bare, distorted (100) surface of cubic TaN, surface Ta atom (bonded to 5 N, and to N of the adsorbate; 0.5 Å below the adsorbate-free surface's top heavy atom) beside reacted SiMe3(NHSiMe3) (split into C3H10NSi (on Ta) and C3H9Si (on Ta)), coverage 0.65 per nm²; PBEsol ΔSCF on r²SCAN+rVV10 geometries (remark: its lab check passed, but had no case like this; the thin slab distorts; the surface is metastable, as it has a lower form; the slab is probably too thin, so it may be 0.4 eV off; its calibration, in a metal, may not carry over; other products may be lower); Ta 4f7/2 core-electron binding energy (CEBE) from EF on a scale anchored to one measured line: 23.88 eV